Ag3CdNiSe4 in P-43m, -0.5% uniaxial strain along [001] | DFT (PBE) | D(E) averaged from about 0.2 eV below to about 0.2 eV above EF: 0.706 states/eV per atom | spin polarization ratio near the Fermi energy: 6.15 % | maximum local spin moment: 0.670 μ_B | total energy per atom referenced to zero strain: 0.043 meV atom⁻¹ | σ_uniaxial (tensile > 0): -0.080 GPa
Pd2Ni2GeSi3 in Pm | DFT (PBE) | D(E) averaged from about 0.2 eV below to about 0.2 eV above EF: 0.311 states/eV per atom